According to HISS + one-dimensional multiphonon theory with HSE06 coupling, the H_{i}-N_{i} complex in monoclinic HfO2 (net spin 1 μB at charge +1 and 0 μB at charge 0, in a metastable form at charge 0) (remark: one charge is never the lowest (negative U); the host also self-traps holes; near or past the s-wave limit, so it only shows fast capture; depends on where the coupling is taken; such values missed their lab check badly, and real capture can be far faster) has a σ_p(T = 300 K) for direct multiphonon capture of a hole at a defect of charge 0 of 4e-17 cm².
According to rev-vdW-DF2 with HSE06 band edges, a N_{i} center in normal spinel MgAl2O4 (with the pure elements as reservoirs) (remark: a lower state may be missing; not checked against measurements) has an E_form (E_F at midgap) of 5.82 eV and a stable charge state q at midgap E_F of 0.00 e.
At the r2SCAN with semicore states level, an O atom (bonded to 1 In and 2 Ga at 1.82 to 2.09 Å) (the higher in coupling of 2 such) in low-density amorphous InGaZnO4 (4.75 g/cm³) (defect-free, quenched sample 3) (remark: such values missed their lab check; a learned potential made the glass) shows a nuclear quadrupole coupling constant C_Q of ¹⁷O of 5.27 MHz.
At the r²SCAN level, layered hexagonal (held flat) GaN with Y on 25% of the cation sites (stress-free, one quasi-random Ga36Y12N48 cell) (remark: not checked against measurements) shows a cell length a of 3.480 Å and a unit-cell parameter c of 4.807 Å.
At the HSE06 on r2SCAN geometries level, an In atom (bonded to 5 O at 2.03 to 2.34 Å) in amorphous phase of In-Ga-Zn-O with 2:1:1 cation stoichiometry (defect-free, quenched sample 6) (remark: such values missed their lab check, which had only other elements; a learned potential made the glass) shows a ¹¹⁵In quadrupolar coupling constant C_Q of -359 MHz.
According to harmonic transition-state theory on RPBE//rev-vdW-DF2, cyclo[CH2CH2CH2CH2CH2CH]* → cyclo[CH2CH2CH2CH2CHCH]* + H* on the Al-terminated (100) surface of RuAl has a log10(k_f/s⁻¹) at 200 °C of 1.3, a log10(k_f/s⁻¹) at 300 °C of 3.4, a log10(k_f/s⁻¹) at 400 °C of 4.9 and a log10 of the reverse reaction rate per site in s⁻¹ at unit coverages and 300 °C of 8.2.
According to rev-vdW-DF2, Co(cyclo[CCHCHCHCH]) adsorbed on Co/Si-terminated CoSi(100) has a net Bader charge of the adsorbate of -0.44 e, a ΔΦ upon adsorption (1 adsorbate per 1.17 nm²) of -0.28 eV and a maximum harmonic vibrational wavenumber of the adsorbate of 3140 cm^-1.
According to PBE0-D3(BJ)/SMD//B3LYP-D4, the aqueous cleavage of the Ge-O bond of Ge(OH)3-OGe(OH)3 (a cluster model of GeO2) by NH2OH (by its O) (3 further explicit waters, etchant at 1 mol/L, associative path) (remark: this method missed its lab check) has a Δ‡G at 25 °C (greatest increase from the reactants or any preceding local minimum) of 53.3 kJ mol⁻¹ and a decadic logarithm of the Eyring–Polanyi rate per bond in s⁻¹ at 25 °C with etchant at 1 mol dm⁻³ of 3.5.
According to harmonic transition-state theory on RPBE//rev-vdW-DF2, the reaction C6H6* → cyclo[CCHCHCHCHCH]* + H* on Si-terminated tetragonal MoSi2(112) precovered with 16.9 Si per nm² (1.24 nm² cell) (remark: the layer has a lower arrangement that the search missed; the surface itself rearranges; counts from the reactant's rearranged layer; the top may be too high, as its layer is in a higher form than the reactant's) has a log10 γ at 300 °C, γ = reaction probability per gas-surface collision of -22.8.
At the rev-vdW-DF2 with spin-orbit coupling level, a 5-layer stack of WS2 in AbA CaC AbA BcB CbC stacking (sites lettered from the bottom, anions in capitals) (remark: not checked against measurements) shows a ⟨φ⟩_2 − ⟨φ⟩_1 (layer averages of the electrostatic potential at the atoms, numbered from the lowest layer) of 68.0 mV, a ⟨φ⟩_3 − ⟨φ⟩_2 (layer averages of the electrostatic potential at the atoms, numbered from the lowest layer) of -60.1 mV, a ⟨φ⟩_4 − ⟨φ⟩_3 (layer averages of the electrostatic potential at the atoms, numbered from the lowest layer) of -61.0 mV and a ⟨φ⟩_5 − ⟨φ⟩_4 (layer averages of the electrostatic potential at the atoms, numbered from the lowest layer) of -9.1 mV.
At the rev-vdW-DF2 level, HCl on Cl-precovered Mo(110) (8.9 Cl/nm²) (1.12 nm² cell) shows a net Bader charge of the adsorbate of -0.01 e, a work-function difference between the surface with and without the adsorbate of 0.26 eV and a maximum harmonic vibrational wavenumber of the adsorbate of 2740 cm^-1.
At the LAK on r2SCAN geometries level, an O atom (bonded to 1 Ga and 3 Zn; 3.64 Å from the defect) at interstitial H (charge +1; as a hydroxyl; nearest metals Zn at 2.5 Å, Zn at 2.5 Å, Zn at 2.5 Å, Zn at 2.9 Å and Ga at 2.9 Å) in a-GaZnO (Ga:Zn = 1:2) (remark: such values missed their lab check; a learned potential made the glass) shows a nuclear quadrupole coupling constant C_Q of ¹⁷O of 1.62 MHz.
At the r2SCAN+rVV10 level, Sr-Ge co-doped wurtzite GaN with 16.7% Sr and 16.7% Ge on the cation sites (stress-free, one quasi-random Ga32Sr8Ge8N48 cell, single domain) (remark: linear only in small strains) shows a clamped-ion elastic constant C33 of 372 GPa.
At the LAK on r2SCAN geometries level, an In atom (neighbours O at 2.16, 2.20, 2.20, 2.31 and 2.44 Å; H at 1.86 Å; nearest metal In at 3.09 Å; 1.86 Å from the defect) at interstitial H (charge -1; as H on metal; nearest metals In at 1.9 Å, In at 2.2 Å, In at 2.5 Å, In at 2.6 Å and Zn at 3.2 Å) in amorphous phase of In-Ga-Zn-O with 4:1:1 cation stoichiometry (remark: such values missed their lab check, which had only other elements; a learned potential made the glass; usually not the lowest form at this charge; includes a lasting rearrangement of the glass) shows a ¹¹⁵In quadrupolar coupling constant C_Q of 262 MHz and an electric field gradient asymmetry parameter of 0.69.
At the r2SCAN+rVV10 level, Al-doped wurtzite Ga0.75Sc0.25N with Al on 25% of cation sites (stress-free, one quasi-random Ga24Sc12Al12N48 cell) shows a cell length a of 3.252 Å and a unit-cell parameter c of 5.129 Å.
According to rev-vdW-DF2//r2SCAN+rVV10, the reaction [C2H3O2]* + Mo(C6H6)2 → [C2H3O2]Mo(C6H6)* + C6H6 at a full inhibitor layer of acetic acid (bound by AcOH + NH2* → C2H3O2* + NH3; 4.3 per nm²), less one molecule per cell, on a-Si3N4 slab terminated by NH2 (4.3 nm⁻²) and NH (4.3 nm⁻²) (1.16 nm² cell) (remark: not checked against measurements; a structure isn't fully relaxed; its edge-sharing tetrahedra may be unusually reactive; one patch of a glass that a learned potential made; the separated products may be too high; the slab has a lower form) has an overall reaction energy, separated reactants to separated products of -0.10 eV.